Calculated properties

HSE06 gives BaSrCaAg3O6 (Cm) (remark: doubtful: the cell and its end members may not have kept one structure) an excess enthalpy over a mechanical mixture of C2/m BaSr2Ag3O6 and C2/m BaCa2Ag3O6 of 0.820 meV atom⁻¹.